Simulation summary

Within hybrid DFT (HSE06), zircon-type YAsO4 (space group I41/amd) is found to have a calculated least direct gap of 6.10 eV.